{"formula": "substitutional N on the O site at the 180° domain wall lying in the (100) plane of tetragonal PbTiO3", "case": "film lattice parameters a and b pinned to SrTiO3, defect charge -1, on site (0.5, 0.5, 0) of the non-polar prototype cell, one defect in every 65 Å² of wall plane, wall held planar throughout its motion", "xc": "HSE06 on r2SCAN+rVV10 geometries", "remark": "not checked against measurements; uncorrected for its images' field, which can attract the wall; may not be converged with the cell's length", "barrier for the wall to step through the defect (easier direction) [eV]": 0.325, "barrier for the wall to step through the defect (harder direction) [eV]": 0.325, "highest overall climb for the wall to pass the defect (easier direction) [eV]": 0.561, "highest overall climb for the wall to pass the defect (harder direction) [eV]": 0.563}
{"formula": "α-AlF3(01-12) with a single AlF3 ad-unit", "case": "reaction Al(CH3)2* + F* + Al(CH3)3(g) → Al(CH3)3* + AlF(CH3)2(g) at the added Al atom (originally bonded to 5 F), lateral cell area of 1.92 nm²", "xc": "r2SCAN+rVV10", "remark": "not checked against measurements; a state may be metastable", "reaction energy of the ligand's uptake [eV]": 0.88}
{"formula": "the aqueous cleavage of the Si-N bond of Si(OSiH3)2(NH2)-NHSiH3 (a cluster model of silicon oxynitride) by F⁻", "case": "3 further explicit waters, etchant at 1 mol/L, associative path", "xc": "LC-ωPBE-D3(BJ)/SMD//B3LYP-D4", "remark": "this method missed its lab check; ωB97M-V's Si-N barriers are far below those from measured etch rates", "Gibbs energy barrier at 25 °C (largest rise from the reactants or any minimum reached first) [kJ/mol]": 89.3, "log10 of the Eyring rate per bond in s⁻¹ (25 °C, 1 mol/L of etchant)": -2.9}
{"formula": "aqueous half-reaction [PtCl(OH)3(H2O)2] + 2 H⁺ + 2 e⁻ ⇌ [PtCl(OH)(H2O)2] + 2 H2O", "xc": "ωB97M-V/SMD//B3LYP-D4 with no outer waters", "remark": "this method missed its lab check; the method's mean absolute error on like measurements is 0.49 V", "standard reduction potential vs SHE [V]": 1.15}
{"formula": "one F atom replacing one O atom in amorphous In-Ga-Zn oxide (In:Ga:Zn atomic ratio 2:3:1)", "case": "fourfold oxygen site, bonds before substitution 1.88 and 2.02 Å to Ga, 2.12 Å to Zn and 2.22 Å to In, ε_F at the CBM, ½F2 and ½O2 as references", "xc": "HISS", "remark": "a learned potential made the glass; not checked against measurements; one site in one model", "formation energy (charge +1) [eV]": -0.21, "formation energy (charge -1) [eV]": 0.98}
{"formula": "wurtzite GaN co-doped with Ca (4.17% of cation sites) and Nb (2.08% of cation sites)", "case": "fully relaxed, single Ga45Ca2NbN48 SQS", "xc": "r2SCAN+rVV10", "remark": "this method missed its lab check", "optical permittivity perpendicular to c": 5.55, "optical permittivity along c": 5.72}
{"formula": "clean RuAl(110) slab", "case": "C atom (in C10H9Co2O4; bonded to 2 C and 2 Co) of reacted dicobalt hexacarbonyl tert-butylacetylene (split into C10H9Co2O4 (on Al and Ru), 2 × CO (on Ru) and H (on Ru)), θ = 1.00 nm⁻²", "xc": "r2SCAN on r2SCAN+rVV10 geometries", "remark": "other products may be lower", "Bader charge of C (ground state) [e]": -0.23, "Bader charge of C (with the core hole, counting its charge) [e]": -1.19, "adsorbate's gain of Bader electrons with the core hole (which overstates the charge transfer)": 0.99}
{"formula": "CH2CCl + H⁺ + 2e⁻ channel in the electron ionization of gas-phase C2H3Cl", "case": "parent molecule: chloroethylene", "xc": "r2SCAN-D4//ωB97X-D3(BJ)", "thermochemical threshold energy at 0 K [eV]": 17.97}
{"formula": "the gas-phase ion-pair formation e⁻ + GeCl3(NCO) → GeCl2(NCO)⁺ + Cl⁻ + e⁻", "xc": "ωB97M-V//ωB97X-D3(BJ)", "remark": "not checked against measurements", "thermochemical threshold energy at 0 K [eV]": 8.59}
{"formula": "amorphous TiO2 with 4.1 OH per nm²", "case": "reaction O-H* + HfCl4 → O-HfCl3* + HCl at a full inhibitor layer of butanethiol (bound by BuSH + OH* → C4H9S* + H2O; 2.7 per nm²), 1.46 nm² cell, gas at 10 Pa", "xc": "transition-state theory on optB88-vdW//r2SCAN+rVV10", "remark": "not checked against measurements; an unconfirmed saddle; one patch of a glass that a learned potential made; with estimated vibrations", "Arrhenius activation energy of the reaction from the adsorbed state (250 °C) [eV]": 0.89, "log10 of the rate constant of the reaction from the adsorbed state in s⁻¹ (250 °C)": 4.5, "log10 of the reverse rate constant in s⁻¹ (250 °C)": 11.9, "log10 of the reaction probability per collision (250 °C)": 0.0}
{"formula": "gas-phase reaction ScCl3 + NH3 → ScCl2(NH2) + HCl", "xc": "ωB97M-V//PBE0-D3(BJ) in PySCF", "remark": "not checked against measurements", "reaction enthalpy at 298 K [kJ/mol]": 86.1}
{"formula": "tungsten carbide (WC)", "sg": "No. 187", "case": "slip along [0001] on the (01-10) plane", "xc": "LDA on r2SCAN geometries", "remark": "not checked against measurements", "unstable stacking fault energy (relaxed only along the normal) [mJ/m²]": 3140}
{"formula": "amorphous SiO2 of low density", "case": "one H2 molecule, at one cell's lowest site, centred 3.05 Å from the nearest atom of the undisturbed glass, closest contact H to O 2.75 Å, at rest", "xc": "r2SCAN+rVV10", "remark": "the glass is a bond-switching model", "harmonic wavenumber of the guest with the glass held still (highest mode) [cm-1]": 4350, "harmonic wavenumber of the guest with the glass held still (2nd highest mode) [cm-1]": 250, "harmonic wavenumber of the guest with the glass held still (3rd highest mode) [cm-1]": 210, "harmonic wavenumber of the guest with the glass held still (4th highest mode) [cm-1]": 200, "harmonic wavenumber of the guest with the glass held still (5th highest mode) [cm-1]": 140}
{"formula": "2×1-reconstructed Si(100) with both atoms of each dimer terminated by one Cl apiece", "case": "reaction Cl* + GeH4 → H* + GeH3Cl, at a gas pressure of 10 Pa, in a 1.18 nm² simulation cell", "xc": "transition-state theory on ωB97M-V//r2SCAN+rVV10", "remark": "r2SCAN+rVV10 missed its lab check on sticking probabilities", "log10 of the net rate per site in s⁻¹, ignoring competing reactions (150 °C)": -17.2, "log10 of the net rate per site in s⁻¹, ignoring competing reactions (250 °C)": -13.5, "log10 of the net rate per site in s⁻¹, ignoring competing reactions (350 °C)": -11.0, "log10 of the net rate per site in s⁻¹, ignoring competing reactions (450 °C)": -9.2}
{"formula": "an O vacancy near the interface of Hf0.5Zr0.5O2/SiO2 on Si(001)", "case": "1.8 Å into the amorphous Hf0.5Zr0.5O2 from interface 3, the second interface of SiO2 with Hf0.5Zr0.5O2, at a site bonded to 1 Hf + 1 Si, Fermi level at the VBM of Si, against O2 molecules", "xc": "HSE06 hybrid DFT", "remark": "one site in one model; not checked against measurements", "formation energy (charge 0) [eV]": 5.35}
{"formula": "boron-doped wurtzite AlN (8.33% of cation sites)", "case": "(0001) film, ε_xx = ε_yy = -3%, single SQS cell (Al44B4N48)", "xc": "r2SCAN meta-GGA", "remark": "not checked against measurements", "longitudinal sound speed along c at open circuit [km/s]": 11.72}
{"formula": "V_O near the interface of orthorhombic Hf0.5Zr0.5O2 with its (100) face on amorphous SiO2", "case": "layer: amorphous SiO2, distance from interface 2: 5.8 Å, bonded atoms: 2 Si", "xc": "HSE06 hybrid DFT", "remark": "one site in one model; shallow levels aren't counted", "stable charge with the Fermi level at the VBM of orthorhombic Hf0.5Zr0.5O2 [e]": 2, "stable charge with the Fermi level at the CBM of orthorhombic Hf0.5Zr0.5O2 [e]": 0.00}
{"formula": "clean TiN(100) slab", "case": "surface Ti atom (bonded to H and 5 N; 0.1 Å above the adsorbate-free surface's top heavy atom) beside reacted tBuCOOH (split into C5H9O2 (on Ti) and H (on Ti)), θ = 0.86 nm⁻²", "xc": "r2SCAN on r2SCAN+rVV10 geometries", "remark": "other products may be lower", "Bader charge of Ti (ground state) [e]": 1.89, "Bader charge of Ti (with the core hole, counting its charge) [e]": 1.51}
{"formula": "solid-phase SiCl4", "case": "hypothetical molecular crystal built by substitution into the Ge analogue's structure, P21/c, 4 f.u. per primitive cell", "xc": "rev-vdW-DF2", "remark": "this method missed its lab check on differences between like compounds; probably too high, as the crystal has no thermal expansion or disorder", "sublimation entropy at 298 K and 1 bar [J/(mol K)]": 151}
{"formula": "amorphous In-Ga-Zn oxide (In:Ga:Zn = 5:1:3)", "case": "O atom (neighbours Ga at 1.86 Å (which has 4 O), In at 2.10 Å (5 O), In at 2.27 Å (6 O); 2.73 Å from the defect) at an O vacancy (charge +2; the missing O was bonded to 1 In, 1 Ga and 2 Zn; nearest metals Zn at 2.0 Å, Zn at 2.3 Å, In at 2.6 Å, Ga at 2.9 Å and Ga at 3.2 Å), 1 eV broadening, energy scale calibrated to ZnO's measured peak", "xc": "LAK with a full core hole on r2SCAN geometries", "remark": "such values missed their lab check; a learned potential made the glass; includes a lasting rearrangement of the glass", "onset of the O K-edge absorption (where the cross-section reaches 0.25 Mb) [eV]": 531.45, "centroid of the O K-edge absorption (over 528 to 548 eV) [eV]": 538.13, "peak energy of the O K-edge absorption (1st of 4 peaks) [eV]": 533.4, "peak energy of the O K-edge absorption (2nd of 4 peaks) [eV]": 537.1, "peak energy of the O K-edge absorption (3rd of 4 peaks) [eV]": 539.3, "peak energy of the O K-edge absorption (4th of 4 peaks) [eV]": 545.9}
{"formula": "bare Mo(110)", "case": "inhibitor layer of C6H6 (bound by C6H6 → C6H5* + ½ H2), 1.54 nm² cell", "xc": "rev-vdW-DF2//r2SCAN+rVV10", "remark": "r2SCAN+rVV10 missed its lab check on layers' densities and losses", "saturation coverage (until sites run out or further molecules gain over 2.0 eV less than the first) [molecules per nm²]": 2.6}
{"formula": "B19 WIr", "sg": "Pmma", "case": "axes b < a < c", "xc": "PBEsol + Boltzmann transport with electron-phonon scattering", "remark": "the same calculation in r2SCAN missed its lab check on Hall coefficients for a constant mean free path", "ordinary weak-field Hall coefficient at 295 K (negative if electron-like) (field along a) [×10⁻¹⁰ m³/C]": 2.75, "ordinary weak-field Hall coefficient at 295 K (negative if electron-like) (field along b) [×10⁻¹⁰ m³/C]": 3.50, "ordinary weak-field Hall coefficient at 295 K (negative if electron-like) (field along c) [×10⁻¹⁰ m³/C]": 2.06, "ordinary weak-field Hall coefficient at 295 K (negative if electron-like) (averaged over directions) [×10⁻¹⁰ m³/C]": 2.77, "phonon-limited Hall mobility at 295 K (from the means over directions) [cm²/(V s)]": 27}
{"formula": "gaseous bis(N,N'-diisopropylacetamidinato)magnesium (Mg(iPr-amd)2)", "case": "Mg atom (bonded to 4 N), isolated gas-phase molecule", "xc": "HSE06 ΔSCF on r2SCAN+rVV10 geometries", "remark": "its lab check passed, but lacked some of these elements", "core-level Mg 2p3/2 binding-energy shift (relative to Mg bonded to 10 C in gaseous MgCp2) [eV]": -1.75}
{"formula": "free-standing (111) slab of polar orthorhombic (Pca21) Hf0.5Zr0.5O2 with 4 cation layers", "case": "polar axis along c, alternating Hf and Zr planes, clean surfaces", "xc": "r2SCAN+rVV10", "remark": "not checked against measurements; the k-mesh can miss a band edge", "ionisation energy (polarization's positive face) [eV]": 5.72, "ionisation energy (polarization's negative face) [eV]": 7.22, "electron affinity (polarization's positive face) [eV]": 2.50, "electron affinity (polarization's negative face) [eV]": 4.01, "theoretical band gap (counting any surface states) [eV]": 3.2}
{"formula": "reaction Ti(C6H6)2(g) + 3 Al(CH3)3(g) + 9/2 H2(g) → Al3Ti(s) + 2 C6H6(g) + 9 CH4(g)", "xc": "optB88-vdW//rev-vdW-DF2", "remark": "this method missed its lab check, putting depositions too far uphill", "electronic reaction energy [eV]": -7.04, "reaction free energy with each gas at 1 bar (200 °C) [eV]": -6.87, "reaction free energy with each gas at 1 bar (300 °C) [eV]": -6.99, "reaction free energy with each gas at 1 bar (400 °C) [eV]": -7.08}
{"formula": "gaseous Ni(CH3C(O)CHC(CH2)O)(acac)", "case": "acac: acetylacetonate", "xc": "r2SCAN-D4//ωB97X-D3(BJ)", "remark": "a ground state's spin is unsure", "energy of the doublet relative to the quartet [kJ/mol]": -15.8}
{"formula": "gas-phase dissociation InMe2(StBu) → InMe(StBu) + CH3", "xc": "ωB97M-V//ωB97X-D3(BJ)", "remark": "not checked against measurements", "bond dissociation energy at 0 K [eV]": 2.71}
{"formula": "bare tungsten(110)", "case": "reaction [C4H9O3P]H* + MoO2Cl2 → [C4H9O3P]MoOCl2(OH)* at a full inhibitor layer of butylphosphonic acid (bound by BuPO3H2 → PC4H10O3* + ½ H2; 5.4 per nm²), less one molecule per cell,, at a gas pressure of 10 Pa, in a 1.48 nm² simulation cell", "xc": "transition-state theory on r2SCAN+rVV10", "remark": "not checked against measurements; from a constrained structure, not a true saddle; its electronic state is in doubt; the adsorbed precursor is ionized, so this holds only at about one per cell; the reference layer relaxed to a lower form; the top may be a constrained point on the way into the layer; with estimated vibrations", "Arrhenius activation energy of the reaction from the adsorbed state (400 °C) [eV]": 0.44, "log10 of the prefactor of the reaction from the adsorbed state in s⁻¹ (400 °C)": 12.2, "log10 of the rate constant of the reaction from the adsorbed state in s⁻¹ (400 °C)": 8.9}
{"formula": "gaseous RuOCl", "case": "name: chlorooxoruthenium", "xc": "ωB97M-V//ωB97X-D3(BJ)", "remark": "not checked against measurements; a ground state's spin is unsure", "adiabatic ionization energy [eV]": 9.03, "vertical electron affinity [eV]": 2.11, "adiabatic electron affinity [eV]": 2.51}
{"formula": "monolayer MoS2, after replacing 11.5 S per nm² by O", "case": "removal of one surface atom as MoO3(g), 1.40 nm² cell", "xc": "HSE06//r2SCAN+rVV10", "remark": "not checked against measurements; an upper bound", "removal energy (at the easiest site found, with any ligands taken from the surface) [eV]": 9.13}
{"formula": "amorphous HfO2 surface with an OH density of 6.7 nm⁻²", "case": "reaction O-H* + Hf(MeCp)2Me(OMe) → O-Hf(MeCp)2Me* + MeOH (Hf(MeCp)2Me(OMe) = methoxo(methyl)bis(methylcyclopentadienyl)hafnium) at a full inhibitor layer of trimethoxy(propyl)silane (bound by Si(nPr)(OMe)3 + H* → SiC5H13O2* + CH4O; 2.5 per nm²), at a gas pressure of 10 Pa, in a 1.19 nm² simulation cell", "xc": "transition-state theory on HSE06-D3(BJ)//r2SCAN+rVV10", "remark": "not checked against measurements; a structure isn't fully relaxed; from a constrained structure, not a true saddle; one patch of a glass that a learned potential made; with estimated vibrations", "log10 of the rate constant of the reaction from the adsorbed state in s⁻¹ (250 °C)": -34.3}
{"formula": "the reaction SiI3CH3* → SiI2CH3* + I* on Si-terminated TiSi(210) (axes b < c < a)", "xc": "rev-vdW-DF2", "remark": "this method missed its lab check; an adsorbate has partly split; the saddle is mainly another motion than the bond's breaking", "activation barrier from the adsorbed reactant [eV]": 0.02}